First-principles data

BaZnO₂ (barium zincate) (#152) by r²SCAN → average ε∞ 3.873, long-wavelength refractive index n∞ averaged over polarisation directions 1.968, birefringence (ne − no) 0.012